Calculations on CaTiO$_{3}$ (perovskite) ((111) film, -2% epitaxial strain, P21/c structure, pseudocubic cell with a ≤ b ≤ c) with GGA-PBEsol (remark: not checked against measurements) yield a cell parameter a of 3.753 Å, a b of 3.788 Å, a lattice parameter c of 3.788 Å, a V/Z of 53.79 Å^3, a mean octahedron–anion–octahedron bond angle of 153.1 ° and a greatest deviation of any interaxial angle from 90° of 1.8 °.

Calculations on the gas-phase dissociative ionization e⁻ + AlMe2(SiCl3) → AlMe(SiCl3) + CH3⁺ + 2 e⁻ with B2GP-PLYP-D3(BJ)//ωB97X-D3(BJ) (remark: not checked against measurements) yield a thermochemical threshold E$_{th}$(0 K) of 13.16 eV.

With r2SCAN meta-GGA, we obtain for interstitial F next to interstitial H in wurtzite GaN (P63mc) (charge 0, Cs symmetry) a H–N bond length at the defect of 1.008 Å, a H···A distance (A = nearest acceptor faced by the defect H, here F) of 1.914 Å, a F–H bond length at the defect of 1.914 Å and a net spin magnetic moment of 0 μ_B.

Calculations on a nitrogen–silicon divacancy (VN–VSi) in β-trisilicon tetranitride (charge -3, on the N site with 3 Si at 1.73 Å, atom: Si with 3 N at 1.77 to 1.80 Å, 1.5 Å from the defect) with PBEsol ΔSCF on r²SCAN geometries (remark: such values missed their lab check; the frozen core may make Si's shifts 10 to 20% too large) yield a Si 2p core-level binding energy shift from the defect-free crystal of -1.39 eV.